According to r2SCAN ΔSCF on r2SCAN+rVV10 geometries, an O atom (bonded to Mo) of intact adsorbed MoOCl4 on α-quartz SiO₂(0001) with a geminal silanol surface concentration of 9.7 × 10¹⁴ cm⁻² (coverage 0.70 per nm²) (remark: not checked against measurements) has an initial-state term of ΔEB(O 1s) relative to O attached to Mo in MoOCl₄ gas of -0.17 eV.

At the r2SCAN ΔSCF on r2SCAN+rVV10 geometries level, a surface O atom (bonded to O and 3 Hf; 4.6 Å below the adsorbate-free surface's top heavy atom; one of 2 alike) beside reacted XeF2 (split into Xe (with no bond to the surface) and 2 × F (on Hf)) on HfO₂ (amorphous, 6.7 surface OH per nm²) (coverage 0.84 per nm²) (remark: its lab check passed, but had no case like this; one small patch, and a learned potential made the glass; other products may be lower) shows an O 1s BE shift from the substrate line (initial-state part only) of 2.39 eV.

At the r2SCAN ΔSCF on r2SCAN+rVV10 geometries level, an O atom (in a molecule with no bond to the surface; bonded to C; accepting an H bond from O) of intact adsorbed HCOOH on Si(100)-(2×1), with one OH and one H on each dimer, and every OH on the same side of the row (coverage 0.85 per nm²) (remark: not checked against measurements; at best metastable, as a reacted form is lower) shows an initial-state term of ΔEB(O 1s) relative to O attached to C in HCOOH gas of 0.04 eV.

At the r2SCAN ΔSCF on r2SCAN+rVV10 geometries level, an O atom (bonded to C, and to Al of the surface) of intact adsorbed butanal on Al₂O₃ (amorphous, 7.2 surface OH per nm²) (coverage 0.90 per nm²) (remark: not checked against measurements; one small patch, and a learned potential made the glass; the surface is metastable, as it has a lower form) shows an initial-state part of the O 1s shift (relative to O bonded to C in gaseous butanal) of 1.88 eV.

At the r2SCAN ΔSCF on r2SCAN+rVV10 geometries level, an O atom (in C5MoO5; bonded to C; O-C 1.13 Å) of reacted Mo(CO)6 (split into C5MoO5 (on Ir and O) and CO (on Ir)) on Ir(111)-(2×2)-O (θ = 1/4, fcc sites) (coverage 0.98 per nm²) (remark: not checked against measurements; other products may be lower) shows an initial-state part of the O 1s shift (relative to O bonded to C in gaseous hexacarbonylmolybdenum, after adding the adsorbate-free surface's work function) of 1.03 eV.

According to PBEsol ΔSCF on HSE06 geometries, an O atom (bonded to 2 Si at 1.60 to 1.65 Å with an angle of 151°; 3.9 Å from the defect's centre; 0.9 Å into the amorphous SiO2 from the interface) at a Si dangling bond (backed by three Si, a centre of the Pb family) (charge 0; spin moment 1 μB; 0.8 Å into the Si from the interface) in a stack of SiO₂ film on the Si(111) substrate (remark: atoms' shifts narrowly missed their lab check; one small model of the interface) has an O 1s core-level shift in the initial-state approximation, with respect to the same atom in the absence of the defect of -0.01 eV and a screening part of the defect-induced O 1s core-level shift (same atom, with vs. without the defect) of -0.01 eV.

According to PBEsol ΔSCF on HSE06 geometries, an O atom (bonded to 1 Al at 1.84 Å and 2 Hf at 2.08 to 2.12 Å; 2.8 Å from the defect's centre; 1.7 Å into the amorphous HfO2 from the interface) at an O vacancy (charge +1; spin moment 1 μB; 3.1 Å into the amorphous HfO2 from the interface) in a stack of HfO₂ on Al₂O₃ (both amorphous) (remark: atoms' shifts narrowly missed their lab check; one small model of the interface) has an O 1s core-level shift in the initial-state approximation, with respect to the same atom in the absence of the defect of 0.36 eV and a screening part of the defect-induced O 1s core-level shift (same atom, with vs. without the defect) of -0.12 eV.

At the r2SCAN ΔSCF on r2SCAN+rVV10 geometries level, an O atom (bonded to O and 2 Mg of the surface) of adsorbed atomic O on clean MgO(100) (coverage 0.71 per nm²) shows an O 1s BE shift from the substrate line (initial-state part only) of 1.69 eV.

At the PBEsol ΔSCF on HSE06 geometries level, an O atom (bonded to 1 H at 0.97 Å and 2 Ga at 1.95 Å; bonded to the added H; 4.1 Å into the amorphous InGaZnO4 from the interface) at N on O's site with added H (charge +4; spin moment 2 μB; 2.6 Å into the amorphous InGaZnO4 from the interface) in a stack of a-SiO₂ on a-InGaZnO₄ (model 2) (remark: atoms' shifts narrowly missed their lab check; one small model of the interface; includes a wider rearrangement of the stack) shows an O 1s core-level shift in the initial-state approximation, with respect to the same atom in the absence of the defect of 1.57 eV and a screening part of the defect-induced O 1s core-level shift (same atom, with vs. without the defect) of 0.80 eV.

At the r2SCAN ΔSCF on r2SCAN+rVV10 geometries level, an O atom (in Cl2MoO2; bonded to Mo) of reacted MoO2Cl2 (split into ClMoO2 (on Ga and N) and Cl (on Ga)) on clean GaN(101̄0) (coverage 1.01 per nm²) (remark: not checked against measurements; other products may be lower) shows an initial-state term of ΔEB(O 1s) relative to O attached to Mo in MoO₂Cl₂ gas of -0.44 eV.